Simulation summary

Task: estimate the DFT-r2SCAN result for BaRh2Ga5 [Immm].
Answer: R at λ = 450 nm 48 %, R at λ = 550 nm 57 %, R at λ = 633 nm 60 % and R at λ = 650 nm 61 %

Task: estimate the DFT-r2SCAN result for La2Ni2ZnGa3 [Cmmm].
Answer: R at λ = 450 nm 48 %, R at λ = 550 nm 49 %, R at λ = 633 nm 51 % and R at λ = 650 nm 52 %